{"formula": "the reaction Ir(C2H4)2(Cp)* → Ir(C2H4)(Cp)* + C2H4* on Ir(211) precovered with 7.7 CO per nm²", "case": "1.82 nm² cell", "xc": "rev-vdW-DF2", "remark": "this method missed its lab check on clean surfaces' barriers; any barrier to entering the layer is left out", "transition-state energy relative to the gas-phase reactant [eV]": -1.66}
{"formula": "C54-TiSi2(111) surface step SiH3N(CH3)2(a) → SiH2N(CH3)2(a) + H(a) (Si-terminated, 1.7 C6H6/nm² preadsorbed)", "case": "surface cell area 1.82 nm²", "xc": "r2SCAN+rVV10//rev-vdW-DF2", "remark": "the same calculation in rev-vdW-DF2 missed its lab check on clean surfaces' barriers; any barrier to entering the layer is left out", "transition-state energy relative to the gas-phase reactant [eV]": -0.98}
{"formula": "reaction Co(iPr-amd)2* → Co(iPr-amd)* + iPr-amd* on Si-terminated CoSi2(111) precovered with 4.0 I per nm²", "case": "1.49 nm² cell, iPr-amd: N,N'-diisopropylacetamidinate", "xc": "r2SCAN+rVV10//rev-vdW-DF2", "remark": "the same calculation in rev-vdW-DF2 missed its lab check on clean surfaces' barriers; a lower path may have been missed; any barrier to entering the layer is left out; may be bound too weakly, as this method favours another spin", "transition-state energy relative to the gas-phase reactant [eV]": -0.14}
{"formula": "reaction Ru(tmm)(CO)3* → Ru(CH2C(CH)CH2)(CO)3* + H* on Ru(10-15) precovered with 11.8 H per nm²", "case": "1.69 nm² cell, tmm: trimethylenemethane", "xc": "r2SCAN+rVV10//rev-vdW-DF2", "remark": "the same calculation in rev-vdW-DF2 missed its lab check on clean surfaces' barriers", "transition-state energy relative to the gas-phase reactant [eV]": -2.99, "transition-state destabilisation relative to the clean surface, both energies referenced to the gas (positive = less stable) [eV]": 1.71}
{"formula": "reaction NiCp2* → Ni(Cp)* + (Cp)* on Ni/Si-terminated NiSi(111) precovered with 5.2 Cl per nm²", "case": "surface cell area 1.54 nm²", "xc": "rev-vdW-DF2", "remark": "this method missed its lab check on clean surfaces' barriers; the layer rearranges into a higher form than its reference, and a lower one may exist; the search may have missed a lower arrangement of the layer; any barrier to entering the layer is left out; DFT didn't follow the whole path", "transition-state energy relative to the gas-phase reactant [eV]": 0.25}
{"formula": "reaction Ni(EtCp)2* → Ni(cyclo[C(CHCH3)CHCHCHCH])(EtCp)* + H* on Al/Ni-terminated NiAl(110) precovered with 4.9 C2H5 per nm²", "case": "surface cell area 1.64 nm²", "xc": "RPBE//rev-vdW-DF2", "transition-state energy relative to the gas-phase reactant [eV]": 1.92, "transition-state destabilisation relative to the clean surface, both energies referenced to the gas (positive = less stable) [eV]": 0.53}
{"formula": "SiH3Cl* scission to SiH3* + Cl* on Si-terminated TaSi2 (10-12) precovered by 9.2 Cl nm⁻²", "case": "surface cell area 1.53 nm²", "xc": "RPBE//rev-vdW-DF2", "remark": "the layer has a lower arrangement that the search missed; the barrier may be too high, as the path starts above the reactants' lowest state; the surface itself rearranges; counts from the reactant's rearranged layer; the top may be too high, as its layer is in a higher form than the reactant's; may include a further rebuilding of the surface; the layer is metastable", "transition-state energy relative to the gas-phase reactant [eV]": 4.17}
{"formula": "reaction ScCp2Cl* → ScCpCl* + (Cp)* on Al/Sc-terminated Al3Sc(111) precovered with 2.5 (Cp) per nm²", "case": "surface cell area 2.03 nm²", "xc": "r2SCAN+rVV10//rev-vdW-DF2", "remark": "the same calculation in rev-vdW-DF2 missed its lab check on clean surfaces' barriers; the path may rise further; a lower path may have been missed; only an estimate, as no saddle converged; DFT didn't follow the whole path", "transition-state energy relative to the gas-phase reactant [eV]": 0.42}